According to SevenNet-0 (machine-learned potential), Ca substituting for Ti in TiCu2Al (Fm-3m) (1 in 8) has a substitution energy E_sub of 0.42 eV.
According to PBEsol, the (100) surface of MnFeSi2 (P21) (13.3 Å film) has a surface energy σ of 2.53 J/m².